First-principles data

Crystal & Symmetry & Method & Remark & Net moment [μB/atom] \\
\hline
monoclinic Ti3Sn5S12 & Pm & r2SCAN+rVV10 & - & 0.00 \\
Zr5Pb3 & P63/mcm & DFT (PBEsol) & - & 0.00 \\
orthorhombic La4Ni3Zn & Pmm2 & r2SCAN meta-GGA & - & 0.00 \\
tetragonal Ba3SiO5 & I4/mcm & r2SCAN+rVV10 & - & 0.00 \\
monoclinic La4AgTe3 & P2/c & r2SCAN meta-GGA & - & 0.00 \\
rhombohedral BaPb3Te4 & R-3m & r2SCAN+rVV10 & - & 0.00 \\
hexagonal Sc2CSe & P63/mmc & HSE06 hybrid DFT & - & 0.00 \\
trigonal LiSc15C8 & P3m1 & r2SCAN meta-GGA & the magnetic order is undecided & 0.02 \\
monoclinic Ba2AgZn3 & Cm & r2SCAN meta-GGA & - & 0.00 \\
Lu3InO & Pm-3m & r2SCAN meta-GGA & - & 0.00 \\
beta-Nb2C & - & r2SCAN meta-GGA & - & 0.00 \\
triclinic Li2W2O7 & P-1 & r2SCAN+rVV10 & - & 0.00 \\
orthorhombic Mg2CdS3 & Fdd2 & r2SCANh & - & 0.00 \\
orthorhombic Ga(SH)S & Pca21 & r2SCAN+rVV10 & - & 0.00 \\
WS7F48 & Im-3m & rev-vdW-DF2 & - & 0.00 \\
rhombohedral CdAl2O4 & R-3 & r2SCAN meta-GGA & - & 0.00 \\